First-principles data

Within r2SCAN+rVV10, the band of the Ga-N stretch of N bonded to three Ga and Hf (mixed with the symmetric Hf-N stretch of N bonded to three Ga and Hf; the higher in wavenumber of 2 such; one mode per cell) at the reacting site after the step HfCl4 → HfCl3* + Cl* on clean GaN(10-10) slab (1.0 nm² supercell) (remark: the product may have lower forms) is found to have a mean length of the stretching bonds of 1.979 Å, a Cartesian force constant between the bond's two atoms (along the bond) of 6.7 eV/Å² and a share of the named motion in the band of 80 %.

The band of the C-C stretch of CH3 bonded to C (mixed with the Si-O stretch of O bonded to C and Si; O-C stretch of CH2 bonded to C and O; one mode per cell) at the reacting site after the step O-H* + SiMe3(OEt) → O-SiMe2(OEt)* + CH4 on α-cristobalite SiO2(101) with a single-silanol density of 4.9 nm⁻² (1.6 nm² supercell) was studied in GGA-PBEsol (remark: the product may have lower forms), where its mean length of the stretching bonds equals 1.506 Å.

The band of the O-H stretch of OH bonded to Ga and In (one mode per cell) at the reacting site before the step O-SiH2(NEt2)* + H2O → O-SiH2(OH)* + HNEt2 (earlier: SiH2(NEt2)2 binds at O-H and loses NEt2 as HNEt2) on amorphous InGaZnO4 surface carrying 6.9 × 10¹⁴ OH/cm² (1.2 nm² supercell) was studied in GGA-PBEsol (remark: one small patch, and a learned potential made the glass), where its mean length of the stretching bonds equals 0.973 Å.

Within r2SCAN+rVV10, the band of the symmetric N-C stretch of CH3 bonded to N (one mode per cell) at the reacting site after the step SiMe3(NMe2) → SiMe3* + NMe2* on bare W(110) (1.1 nm² cell) (remark: the product may have lower forms) is found to have a mean length of the stretching bonds of 1.473 Å and a Cartesian force constant between the bond's two atoms (along the bond) of 17.1 eV/Å².

The band of the Al-O stretch of OH bonded to two Al and Ru (one mode per cell) at the reacting site after the step O-H* + RuCp2 → O-Ru(C5H5)* + CpH on hydroxylated α-Al2O3(0001) slab bearing 15.3 bridging OH per square nanometer of surface (1.4 nm² supercell) was studied in r2SCAN+rVV10 (remark: the product may have lower forms), where its mean length of the stretching bonds equals 1.834 Å and its Cartesian force constant between the bond's two atoms (along the bond) equals 8.9 eV/Å².

The band of the antisymmetric N-H stretch of weakly hydrogen-bonded NH2 bonded to Hf and Si (the lower in wavenumber of 2 such; one mode per cell) at the reacting site before the step N-HfCl(NH2)2* + NH3 → N-Hf(NH2)3* + HCl (earlier: HfCl4 binds at N-H and loses Cl as HCl, then NH3 replaces the grafted group's Cl with NH2, releasing HCl (twice)) on β-Si3N4(0001) with NH2 and NH coverages of 6.0 and 6.0 nm⁻² (1.5 nm² supercell) was studied in GGA-PBEsol, where its mean length of the stretching bonds equals 1.027 Å.

The band of the C-O stretch of CO bonded to Ru (mixed with the C-O stretch of CO bonded to W; 2 modes per cell) at the reacting site after the step W(CO)5* → W(CO)4* + CO* (earlier: W(CO)6 dissociates at its bond to CO) on uncovered (0001) face of ruthenium (1.0 nm² supercell) was studied in rev-vdW-DF2 (remark: the product may have lower forms), where its mean length of the stretching bonds equals 1.160 Å.

The band of the C-C stretch of CH bonded to two C (mixed with the bend of CH bonded to two C; the 2nd highest in wavenumber of 3 such; one mode per cell) at the reacting site after the step Si-H* + CoCp2 → Si-C5H5* + CoH(C5H5) on H-saturated Si(100)-2×1 (two H per dimer, one on each Si) (1.2 nm² supercell) was studied in r2SCAN+rVV10 (remark: the product may have lower forms), where its mean length of the stretching bonds equals 1.369 Å, its Cartesian force constant between the bond's two atoms (along the bond) equals 38.8 eV/Å² and its share of the named motion in the band equals 77 %.

Within GGA-PBEsol, the band of the O-H stretch of hydrogen-bonded OH bonded to three La (one mode per cell) at the reacting site after the step O-H* + MoO2Cl2 → O-MoO2Cl* + HCl on hydroxylated (0001) face of La2O3 in the hexagonal phase with an areal density of 10.0 OH per nm² (1.2 nm² supercell) (remark: one of several forms of this termination; the product may have lower forms) is found to have a mean length of the stretching bonds of 0.980 Å.

The band of the symmetric Ti-O stretch of OH bonded to three Ti (mixed with the Ti-O stretch of O bonded to three Ti; the higher in wavenumber of 2 such; 3 modes per cell) on TiN(111) surface with a complete O layer in place of the next N layer and H on a third of the O atoms (0.9 nm² supercell) was studied in rev-vdW-DF2 (remark: an idealized termination), where its mean length of the stretching bonds equals 2.133 Å.